[r²SCAN] amorphous In-Zn-O with In:Zn = 5:1, In atom (bonded to 6 O; 3.52 Å from the defect) at interstitial H (charge +1; as a hydroxyl; nearest metals In at 2.4 Å, Zn at 2.5 Å, In at 2.6 Å, Zn at 2.9 Å and In at 3.2 Å) (remark: not checked against measurements; a learned potential made the glass; without the cell's charged background, about 0.2 eV higher per unit of positive charge; with the core hole its sign may differ): In 1s binding energy shift in the initial-state approximation, relative to the In mean in the pristine film = 0.29 eV, initial-state contribution to the In 1s binding energy shift, referenced to the same atom with no defect present = 0.02 eV
[r²SCAN] amorphous In-Ga-Zn-O (In:Ga:Zn = 5:1:3), In atom (bonded to 6 O; 3.30 Å from the defect) at an O vacancy holding one H (charge +1; as H on metal; the missing O was bonded to 3 In and 1 Zn; nearest metals Zn at 1.6 Å, In at 2.1 Å, In at 2.6 Å, Zn at 3.0 Å and In at 3.0 Å) (remark: not checked against measurements; a learned potential made the glass; without the cell's charged background, about 0.2 eV higher per unit of positive charge; with the core hole its sign may differ): In 1s binding energy shift in the initial-state approximation, relative to the In mean in the pristine film = 0.27 eV, initial-state contribution to the In 1s binding energy shift, referenced to the same atom with no defect present = 0.02 eV
[r²SCAN] amorphous In-Ga-Zn-O (In:Ga:Zn = 1:1:4), In atom (bonded to 6 O; 3.76 Å from the defect) at interstitial H (charge -1; as a hydroxyl; nearest metals In at 2.5 Å, Zn at 2.7 Å, Zn at 2.7 Å, Zn at 2.7 Å and Zn at 2.7 Å) (remark: not checked against measurements; a learned potential made the glass; metals trap two of the electrons, and in HSE06 such forms are almost never as stable as charge +1; includes a lasting rearrangement of the glass; without the cell's charged background, about 0.2 eV higher per unit of positive charge; with the core hole its sign may differ): In 1s binding energy shift in the initial-state approximation, relative to the In mean in the pristine film = 0.18 eV, initial-state contribution to the In 1s binding energy shift, referenced to the same atom with no defect present = 0.18 eV
[r²SCAN] InGaZnO4 (amorphous, low density, 5.53 g/cm³), In atom (bonded to 5 O; 3.79 Å from the defect) at an O vacancy holding one H (charge -1; as H on metal; the missing O was bonded to 1 Ga and 2 Zn; nearest metals Zn at 1.8 Å, Zn at 2.5 Å, Ga at 2.7 Å, Zn at 3.4 Å and Ga at 3.8 Å) (remark: not checked against measurements; a learned potential made the glass; metals trap two of the electrons, and in HSE06 such forms are almost never as stable as charge +1; without the cell's charged background, about 0.2 eV higher per unit of positive charge; with the core hole its sign may differ): In 1s binding energy shift in the initial-state approximation, relative to the In mean in the pristine film = -0.15 eV, initial-state contribution to the In 1s binding energy shift, referenced to the same atom with no defect present = -0.06 eV
[r²SCAN] amorphous In-Ga-Zn-O (In:Ga:Zn = 2:1:2), In atom (bonded to 5 O; 3.91 Å from the defect) at an O vacancy (charge 0; the missing O was bonded to 1 In, 1 Ga and 2 Zn; nearest metals Zn at 1.5 Å, Ga at 1.7 Å, In at 1.9 Å, Zn at 2.6 Å and Zn at 3.6 Å) (remark: not checked against measurements; a learned potential made the glass; with the core hole its sign may differ): In 1s binding energy shift in the initial-state approximation, relative to the In mean in the pristine film = 0.05 eV, initial-state contribution to the In 1s binding energy shift, referenced to the same atom with no defect present = -0.05 eV
[r²SCAN] amorphous In2O3, In atom (bonded to 5 O and 1 H; to 6 O without the defect; 2.00 Å from the defect) at an O vacancy holding two H (charge +2; as one H on metal and a hydroxyl; the missing O was bonded to 4 In; nearest metals In at 1.9 Å, In at 2.2 Å, In at 2.3 Å, In at 2.5 Å and In at 3.7 Å) (remark: not checked against measurements; a learned potential made the glass; without the cell's charged background, about 0.2 eV higher per unit of positive charge; with the core hole its sign may differ): In 1s binding energy shift in the initial-state approximation, relative to the In mean in the pristine film = 0.39 eV, initial-state contribution to the In 1s binding energy shift, referenced to the same atom with no defect present = 0.75 eV
[r²SCAN] amorphous In-Ga-Zn-O (In:Ga:Zn = 2:1:1), In atom (bonded to 6 O; 2.91 Å from the defect) at interstitial H (charge +1; as a hydroxyl; nearest metals Zn at 2.4 Å, In at 2.6 Å, Zn at 2.6 Å, Ga at 2.7 Å and In at 2.8 Å) (remark: not checked against measurements; a learned potential made the glass; includes a lasting rearrangement of the glass; without the cell's charged background, about 0.2 eV higher per unit of positive charge; with the core hole its sign may differ): In 1s binding energy shift in the initial-state approximation, relative to the In mean in the pristine film = -0.41 eV, initial-state contribution to the In 1s binding energy shift, referenced to the same atom with no defect present = -0.14 eV
[r²SCAN] amorphous In-Ga-O with In:Ga = 3:1, In atom (bonded to 5 O; 2.72 Å from the defect) at interstitial H (charge -1; as a hydroxyl; nearest metals In at 2.5 Å, In at 2.7 Å, In at 2.7 Å, In at 2.7 Å and In at 2.8 Å) (remark: not checked against measurements; a learned potential made the glass; it may ionize in a larger cell; metals trap two of the electrons, and in HSE06 such forms are almost never as stable as charge +1; without the cell's charged background, about 0.2 eV higher per unit of positive charge; with the core hole its sign may differ): In 1s binding energy shift in the initial-state approximation, relative to the In mean in the pristine film = -0.03 eV, initial-state contribution to the In 1s binding energy shift, referenced to the same atom with no defect present = 0.24 eV
[r²SCAN] amorphous In-Ga-Zn-O (In:Ga:Zn = 2:2:1), In atom (bonded to 5 O; 3.82 Å from the defect) at interstitial H (charge -1; as H on metal; nearest metals Ga at 1.6 Å, Ga at 2.4 Å, Zn at 2.5 Å, Zn at 3.0 Å and In at 3.5 Å) (remark: not checked against measurements; a learned potential made the glass; usually not the lowest form at this charge; includes a lasting rearrangement of the glass; without the cell's charged background, about 0.2 eV higher per unit of positive charge; with the core hole its sign may differ): In 1s binding energy shift in the initial-state approximation, relative to the In mean in the pristine film = 0.27 eV, initial-state contribution to the In 1s binding energy shift, referenced to the same atom with no defect present = 0.00 eV
[r²SCAN] amorphous In-Ga-Zn-O (In:Ga:Zn = 4:2:3), In atom (with a share of the trapped electrons; neighbours O at 2.14, 2.15 and 2.24 Å; nearest metal Zn at 2.52 Å; 1.83 Å from the defect) at an O vacancy holding one H (charge -1; as H on metal; the missing O was bonded to 1 In, 1 Ga and 1 Zn; nearest metals Zn at 1.8 Å, In at 1.8 Å, In at 2.8 Å, In at 2.9 Å and Ga at 3.1 Å) (remark: not checked against measurements; a learned potential made the glass; metals trap two of the electrons, and in HSE06 such forms are almost never as stable as charge +1; without the cell's charged background, about 0.2 eV higher per unit of positive charge; with the core hole its sign may differ): In 1s binding energy shift in the initial-state approximation, relative to the In mean in the pristine film = -0.05 eV, initial-state contribution to the In 1s binding energy shift, referenced to the same atom with no defect present = 0.19 eV
[r²SCAN] amorphous In-Ga-Zn-O (In:Ga:Zn = 3:1:2), In atom (neighbours O at 2.04, 2.15, 2.16 and 2.29 Å; H at 1.85 Å; nearest metal In at 3.22 Å; 1.85 Å from the defect) at an O vacancy holding one H (charge +1; as H on metal; the missing O was bonded to 2 In, 1 Ga and 1 Zn; nearest metals In at 2.0 Å, In at 2.2 Å, Ga at 2.3 Å, Zn at 2.9 Å and Ga at 3.3 Å) (remark: not checked against measurements; a learned potential made the glass; without the cell's charged background, about 0.2 eV higher per unit of positive charge; with the core hole its sign may differ): In 1s binding energy shift in the initial-state approximation, relative to the In mean in the pristine film = 0.21 eV, initial-state contribution to the In 1s binding energy shift, referenced to the same atom with no defect present = -0.23 eV
[r²SCAN] amorphous In-Ga-O with In:Ga = 2:1, In atom (neighbours O at 2.12, 2.13, 2.18, 2.22 and 2.28 Å; H at 1.95 Å; nearest metal Ga at 2.95 Å; 1.95 Å from the defect) at an O vacancy holding two H (charge 0; as two H on metals; the missing O was bonded to 4 In; nearest metals In at 2.1 Å, In at 2.2 Å, In at 2.6 Å, In at 2.6 Å and In at 3.5 Å) (remark: not checked against measurements; a learned potential made the glass; with the core hole its sign may differ): In 1s binding energy shift in the initial-state approximation, relative to the In mean in the pristine film = 0.37 eV, initial-state contribution to the In 1s binding energy shift, referenced to the same atom with no defect present = 0.16 eV
[r²SCAN] amorphous In-Ga-Zn-O (In:Ga:Zn = 10:1:1), In atom (bonded to 5 O; to 4 O without the defect; 3.21 Å from the defect) at an O vacancy holding one H (charge +1; as H on metal; the missing O was bonded to 3 In; nearest metals In at 1.8 Å, In at 2.2 Å, In at 2.3 Å, In at 3.2 Å and In at 3.6 Å) (remark: not checked against measurements; a learned potential made the glass; without the cell's charged background, about 0.2 eV higher per unit of positive charge; with the core hole its sign may differ): In 1s binding energy shift in the initial-state approximation, relative to the In mean in the pristine film = -0.17 eV, initial-state contribution to the In 1s binding energy shift, referenced to the same atom with no defect present = -0.08 eV
[r²SCAN] amorphous In-Ga-O with In:Ga = 1:5, In atom (bonded to 5 O; 3.03 Å from the defect) at an O vacancy (charge +2; the missing O was bonded to 3 Ga; nearest metals Ga at 2.0 Å, Ga at 2.1 Å, Ga at 2.5 Å, In at 3.0 Å and Ga at 3.3 Å) (remark: not checked against measurements; a learned potential made the glass; without the cell's charged background, about 0.2 eV higher per unit of positive charge; with the core hole its sign may differ): In 1s binding energy shift in the initial-state approximation, relative to the In mean in the pristine film = 0.25 eV, initial-state contribution to the In 1s binding energy shift, referenced to the same atom with no defect present = -0.07 eV
[r²SCAN] amorphous In-Ga-O with In:Ga = 1:2, In atom (bonded to 5 O; 2.76 Å from the defect) at an O vacancy (charge 0; the missing O was bonded to 2 In and 2 Ga; nearest metals Ga at 1.8 Å, In at 1.8 Å, Ga at 2.2 Å, In at 2.8 Å and Ga at 3.5 Å) (remark: not checked against measurements; a learned potential made the glass; includes a lasting rearrangement of the glass; with the core hole its sign may differ): In 1s binding energy shift in the initial-state approximation, relative to the In mean in the pristine film = -0.03 eV, initial-state contribution to the In 1s binding energy shift, referenced to the same atom with no defect present = 0.00 eV
[r²SCAN] amorphous In-Ga-Zn oxide (In:Ga:Zn = 4:1:1), In atom (bonded to 5 O; to 6 O without the defect; 2.67 Å from the defect) at an O vacancy holding one H (charge -1; as H on metal; the missing O was bonded to 2 In, 1 Ga and 1 Zn; nearest metals Zn at 1.8 Å, In at 1.8 Å, Zn at 2.5 Å, In at 2.7 Å and In at 3.5 Å) (remark: not checked against measurements; a learned potential made the glass; it may ionize in a larger cell; metals trap two of the electrons, and in HSE06 such forms are almost never as stable as charge +1; without the cell's charged background, about 0.2 eV higher per unit of positive charge; with the core hole its sign may differ): In 1s binding energy shift in the initial-state approximation, relative to the In mean in the pristine film = -0.01 eV, initial-state contribution to the In 1s binding energy shift, referenced to the same atom with no defect present = -0.15 eV
[r²SCAN] amorphous In-Zn-O with In:Zn = 2:1, In atom (bonded to 5 O; 3.39 Å from the defect) at interstitial H (charge +1; as a hydroxyl; nearest metals Zn at 2.3 Å, In at 2.6 Å, In at 2.6 Å, Zn at 2.6 Å and In at 2.9 Å) (remark: not checked against measurements; a learned potential made the glass; without the cell's charged background, about 0.2 eV higher per unit of positive charge; with the core hole its sign may differ): In 1s binding energy shift in the initial-state approximation, relative to the In mean in the pristine film = 0.15 eV, initial-state contribution to the In 1s binding energy shift, referenced to the same atom with no defect present = 0.12 eV
[r²SCAN] amorphous In-Zn-O with In:Zn = 1:3, In atom (bonded to 5 O and 1 H; to 6 O without the defect; 2.08 Å from the defect) at an O vacancy holding two H (charge 0; as two H on metals; the missing O was bonded to 3 In and 1 Zn; nearest metals In at 2.1 Å, Zn at 2.1 Å, In at 2.2 Å, In at 2.6 Å and Zn at 2.9 Å) (remark: not checked against measurements; a learned potential made the glass; with the core hole its sign may differ): In 1s binding energy shift in the initial-state approximation, relative to the In mean in the pristine film = 0.25 eV, initial-state contribution to the In 1s binding energy shift, referenced to the same atom with no defect present = 0.19 eV
[r²SCAN] amorphous In-Ga oxide (In:Ga = 1:1), In atom (bonded to 5 O; to 6 O without the defect; 2.39 Å from the defect) at an O vacancy (charge +2; the missing O was bonded to 2 In and 1 Ga; nearest metals In at 2.2 Å, In at 2.4 Å, Ga at 2.8 Å, Ga at 3.1 Å and Ga at 3.4 Å) (remark: not checked against measurements; a learned potential made the glass; includes a lasting rearrangement of the glass; without the cell's charged background, about 0.2 eV higher per unit of positive charge; with the core hole its sign may differ): In 1s binding energy shift in the initial-state approximation, relative to the In mean in the pristine film = 0.57 eV, initial-state contribution to the In 1s binding energy shift, referenced to the same atom with no defect present = 0.62 eV
[r²SCAN] amorphous In-Zn oxide (In:Zn = 1:2), In atom (bonded to 5 O; 3.90 Å from the defect) at an O vacancy (charge 0; the missing O was bonded to 3 In and 1 Zn; nearest metals In at 1.2 Å, Zn at 2.1 Å, In at 2.3 Å, In at 3.1 Å and In at 3.2 Å) (remark: not checked against measurements; a learned potential made the glass; the structure isn't a minimum in HSE06; with the core hole its sign may differ): In 1s binding energy shift in the initial-state approximation, relative to the In mean in the pristine film = 0.12 eV, initial-state contribution to the In 1s binding energy shift, referenced to the same atom with no defect present = -0.01 eV
[r²SCAN] amorphous In-Ga-Zn-O (In:Ga:Zn = 3:1:1), In atom (bonded to 5 O; 2.61 Å from the defect) at an O vacancy holding two H (charge +2; as one H on metal and a hydroxyl; the missing O was bonded to 3 In and 1 Ga; nearest metals Ga at 1.7 Å, In at 2.3 Å, In at 2.6 Å, In at 2.9 Å and In at 3.3 Å) (remark: not checked against measurements; a learned potential made the glass; without the cell's charged background, about 0.2 eV higher per unit of positive charge; with the core hole its sign may differ): In 1s binding energy shift in the initial-state approximation, relative to the In mean in the pristine film = 0.70 eV, initial-state contribution to the In 1s binding energy shift, referenced to the same atom with no defect present = 0.45 eV